Computed values

HISS gives N-decorated O vacancy near the interface of amorphous Al2O3 on amorphous InGa3Zn2O8 (2.6 Å into the a-InGa3Zn2O8 from interface 1) (remark: one site in one model; includes a wider rearrangement of the stack; the same calculation in HSE06 missed its lab check) a (+2/+1) charge transition level above the a-InGa3Zn2O8 VBM of 1.72 eV.
DFT-HSE06 gives near-interface oxygen vacancy in a-HfO2/a-InGa3Zn2O8 (d = 3.0 Å from interface 2 into a-HfO2, local coordination 3 × Hf) (remark: one site in one model; one charge is only metastable; not converged with the cell's size; a lower structure may be missing; this method missed its lab check) a (+2/+1) charge transition level above the a-InGa3Zn2O8 VBM of 4.09 eV, a (+2/+1) charge transition level below the CBM of amorphous InGa3Zn2O8 of -1.22 eV, a (+2/+1) charge transition level above the a-HfO2 VBM of 4.00 eV, a (+2/+1) charge transition level below the CBM of amorphous HfO2 of 1.56 eV, a (+2/0) charge transition level above the a-InGa3Zn2O8 VBM of 3.92 eV and a (+2/0) charge transition level below the CBM of amorphous InGa3Zn2O8 of -1.06 eV.